Simulation summary

Calculations on IrNiCu (I4mm) with DFT-r2SCAN yield a lowest Γ-point phonon frequency excluding acoustic modes (imaginary reported as negative) of 140.1 cm⁻¹.

Calculations on Mn2C (manganese carbide) (I4/mcm, No. 140) with OFR2 yield a net magnetization of 1.24 μ_B/atom.

With PET-OMat-S (machine-learned potential), we obtain for MnCuPtAu (Pmmm) a ΘD (elastic) of 274.9 K.

With DFT-PBEsol, we obtain for HfTaNbC3 (P-3m1) a formation energy of -0.80 eV atom⁻¹.

Calculations on Ag2HgSnSe2Te2 (Fmm2, No. 42) with DFT-PBEsol yield a calculated VBM–CBM gap of 0.00 eV.

With DFT-r2SCAN, we obtain for HfO2 (P42/nmc) (at 2.5 GPa) an elastic stiffness coefficient c33 of 351.6 GPa, an elastic stiffness coefficient c44 of 30.33 GPa and a polycrystalline Poisson's ratio ν (Hill average) of 0.337. When HfO2 (phase not stated) at ambient pressure is measured, the Poisson's ratio is 0.25 (bulk value).

With HISS, we obtain for germanium (Ge) (P-62m, No. 189) (remark: doubtful: differences from other cells or methods may come from unequal k-meshes, smearings or other settings) a density of states N(E) averaged over approximately EF ± 0.2 eV of 0.397 states/eV per atom.

Calculations on Ag4CaSb2 (silver calcium antimonide) (R-3m, No. 166) with PET-OMat-S (machine-learned potential) (remark: without LO-TO splitting) yield a highest Γ-point phonon frequency of 159 cm⁻¹.

Calculations on YVO4 (Cmcm) with WC yield a calculated minimum direct energy gap of 3.342 eV. Measurements on YVO4 (I41/amd) find a band gap of 3.8 eV.

With AM05, we obtain for MgAl2SnO6 (magnesium aluminum tin oxide) (R3, No. 146) a calculated minimum direct energy gap of 3.507 eV.

Calculations on HfSSe (P3m1, No. 156) (under 1 GPa) with r2SCAN+D3(BJ) yield a unit-cell parameter a of 3.674 Å, a cell length c of 17.76 Å, a crystallographic density Dx of 6.949 g/cm³, a ⟨dNN⟩ of 2.590 Å, a min. S–1NN distance of 2.534 Å and a largest S–ligand distance in the first coordination shell of 2.548 Å.

Calculations on Ga4Se5S (Cm, No. 8) with DFT-PBEsol yield a bulk modulus B0 of 22 GPa.